| Formula | Symmetry | Functional | Bulk modulus [GPa] |
|---|---|---|---|
| triclinic C14H12CuN2O8S2 | #2 | r2SCAN+rVV10 | 18 |
| Sc5MgCo4 | P4/mmm | r2SCAN meta-GGA | 79 |
| tetragonal Hg2Mg | #139 | r2SCAN meta-GGA | 50 |
| orthorhombic B6Nb2TaTi2 | #65 | r2SCAN meta-GGA | 264 |
| trigonal CrSe2 | #164 | r2SCAN+rVV10 | 49 |
| Zn2In2S5 | P63mc | r2SCAN+rVV10 | 63 |
| orthorhombic AsOY2 | #59 | r2SCAN meta-GGA | 92 |
| orthorhombic FeMg2O4 | #65 | r2SCAN+U | 135 |
| C9H9N3O4 | P-1 | r2SCAN+rVV10 | 16 |
| monoclinic CuK2P3S9 | #14 | r2SCAN+rVV10 | 19 |
| tetragonal CaIr2Nb2 | #139 | r2SCAN meta-GGA | 157 |
| hexagonal Al3MnTi2 | #194 | r2SCAN meta-GGA | 114 |